Computed values

## Mn6Ga5Si2 (P-62m)
DFT-PBE results
volume: 15.3 Å³/atom